InGaZnO4 (amorphous, quench rate = 3 K/ps), O atom (neighbours Zn at 1.94 Å (which has 4 O), Zn at 1.95 Å (4 O), Zn at 2.01 Å (4 O), In at 2.11 Å (6 O)), defect-free, quenched sample 7, 1 eV broadening, energy scale calibrated to ZnO's measured peak by LAK with a full core hole on r2SCAN geometries (remark: such values missed their lab check; a learned potential made the glass) -> onset of the O K-edge absorption (where the cross-section reaches 0.25 Mb) 532.51 eV, centroid of the O K-edge absorption (over 528 to 548 eV) 538.56 eV, peak energy of the O K-edge absorption (1st of 2 peaks) 535.7 eV, peak energy of the O K-edge absorption (2nd of 2 peaks) 539.4 eV